| compound | symmetry | system | functional | formation energy from the elements [eV per atom] |
|---|---|---|---|---|
| CuMg31O32 | P4/mmm | - | DFT-r2SCAN | -2.90 |
| W26Ge | Im-3m | no spin | DFT-r2SCAN | 0.04 |
| ordered W0.75Mo0.25Se2 | P-6m2 | - | r2SCAN+rVV10 | -0.65 |
| Mn15Ni16Bi | Fm-3m | - | DFT-r2SCAN | -0.22 |
| FeSb3O7 | C2221 | - | r2SCAN+rVV10 | -1.35 |
| Co3Al3Si4 | Im-3m | - | DFT-r2SCAN | -0.35 |
| Sn3GeO5 | P21 | - | r2SCANh | -1.45 |
| TmAgS2 | I41md | - | DFT-HSE06 | -1.50 |
| Pt6Cu5As | C2/m | - | DFT-r2SCAN | -0.14 |
| Mn5Pd | Cmmm | - | DFT-r2SCAN | -0.17 |
| Cu4Hg8PdGa3S16 | I-4 | - | DFT-r2SCAN | -0.38 |
| HfZr5N5 | C2/m | - | r2SCANh | -1.80 |